Calculated properties

crystal	symmetry	case	theory	remark	formation energy [eV per atom]
PtRh3Al4	Im-3m	-	LAK	doubtful: it includes the strain energy of another functional's geometry	-1.1
gold copper lead telluride (Au2CuPbTe4)	I-42m	-	HSE	-	-0.1
RhCuF6	Cm	-	r²SCAN	doubtful: it includes the strain energy of another functional's geometry	-1.7
MgY2Ni4Ge3	P-4m2	-	GGA-PBEsol	-	-0.7
yttrium copper fluoride (YCuF6)	R-3	-	SevenNet-l3i5 (machine-learned potential)	-	-2.7
bismuth tantalum oxide (BiTaO4)	Cmc2_1	-	r²SCAN+rVV10	doubtful: it includes the strain energy of another functional's geometry	-2.5
tin platinum sulfide (SnPtS4)	P2/m	-	SOGGA	doubtful: it includes the strain energy of another functional's geometry	-0.5
Bi2GaS4I	C2/m	-	GGA-PBEsol	-	-0.5
Y2TeS	R-3m	-	PET-MAD-S 1.6 (machine-learned potential)	-	-1.9
Ca4BiSe2Cl	I4/mmm	-	SCAN+rVV10	-	-1.9
niobium iridium silicide (NbIrSi)	F-43m	-	r²SCAN+SOC	doubtful: it includes the strain energy of another functional's geometry	-0.8
BaLaFeRuO6	I-4	-	GGA-PBEsol	doubtful: a missing or small moment may come from starting with too little spin, or none	-2.2
alpha-TiAu	-	-	r²SCAN	-	-0.5
TiNbS4	C2/m	-	HSE	doubtful: it includes the strain energy of another functional's geometry	-1.1
Hg2Zn3Se3Te2	R3m	-	r²SCAN	-	-0.5
MgY2Zn2Cd2 intermetallic	P-1	P-1 site ordering, fraction of unlike pairs = 43%	HSE	doubtful: it includes the strain energy of another functional's geometry	-0.3
SnSiP2	I-42d	-	r²SCAN+SOC	-	0.1
Ti5Mo4Al intermetallic	P4/mmm	-	r²SCAN-L	doubtful: it includes the strain energy of another functional's geometry	-0.1
strontium ruthenium aluminum sulfide (Sr2RuAlS6)	Fm-3m	-	GGA-PBEsol	-	-1.0
Ba2CaRuS6	I4/m	-	MACE-MPA-0 (machine-learned potential)	-	-1.2
Gd2CuPtAl8Ge4	C2/m	-	r²SCAN	-	-0.6
NbFe6Ge4Si2	P6/mmm	-	r²SCAN	doubtful: this method may have relaxed the cell to another structure than the given one	-0.1
HfSi4C3Ge2	Imm2	-	LDA	-	0.1
Ba2Ag2O2Se	Immm	-	r²SCAN+D3(BJ)	doubtful: it includes the strain energy of another functional's geometry	-1.6
calcium scandium bismuth oxide (Ca2ScBiO6)	R-3	-	WC	doubtful: it includes the strain energy of another functional's geometry	-2.5
cesium sodium niobium oxide (Cs3NaNb4O12)	Im-3m	-	LDA	doubtful: it includes the strain energy of another functional's geometry	-2.8
PbSrPBr	R3m	-	PET-OMat-S (machine-learned potential)	-	-1.2
CuCoBr2I2	P1	-	r²SCAN+rVV10	doubtful: it includes the strain energy of another functional's geometry	-0.6
Ta2PdNiSi4	Pm	-	PET-OMat-S (machine-learned potential)	-	-0.3
InPS3	Immm	-	HSE	-	-0.3
NbMoTe4	P-3m1	-	r²SCAN-L	doubtful: it includes the strain energy of another functional's geometry	-0.4
CaZr2Mo intermetallic	P4/mmm	-	PET-OMat-S (machine-learned potential)	-	0.1